Compound  Symmetry  Case  Method  Remark  Result
B1 ScN(001) slab  -  11.2-Å-thick slab  DFT (PBE)  doubtful: it includes the strain energy of another functional's geometry  surface energy γ 1.14 J/m2
In1 Ni1 Pd1 Sb1  -  (100)-cut slab, approximately 7 Å thick, indexed in the ordered unit cell, with Sn on the outermost In sites  optB86b-vdW  -  D(E) averaged from about 0.2 eV below to about 0.2 eV above E$_F$ 0.476 states/eV per atom
Al2 Ga1 Sb3(11$\bar{2}$0) slab  P3m1, trigonal  4.3-Å-thick slab  DFT (PBEsol)  -  surface energy γ 0.52 J/m2
rock-salt KF(001) slab  -  5.3-Å-thick slab  PBE+D4  doubtful: it includes the strain energy of another functional's geometry  surface energy γ 0.22 J/m2
Bi1 Sb1 Se3  -  two-dimensional structure  DFT (PBE)  -  enthalpy of formation -0.32 eV per atom
Al1 Ga1 In2 Sb4  Pmm2, orthorhombic  -  DFT-LDA  -  arithmetic mean of the Voigt and Reuss shear moduli 25.85 GPa; polycrystalline Young's modulus (Hill) 66.34 GPa; ν$_H$ 0.283; Vickers hardness (empirical model) 3.904 GPa; aggregate compressional wave velocity V$_P$ 3.953 km/s; aggregate shear-wave velocity V$_S$ 2.174 km/s
Co1 Ni1 Si4  P4/mmm, tetragonal  Pt$_{Ni}$ defect, 1/4 substitution  r2SCAN meta-GGA  -  D(E) averaged from about 0.4 eV below to about 0.4 eV above E$_F$ 0.182 states/eV per atom
Hf3 S4(001) slab  C2/m, monoclinic  16.9-Å-thick slab  DFT (PBE)  doubtful: it includes the strain energy of another functional's geometry  surface energy γ 0.48 J/m2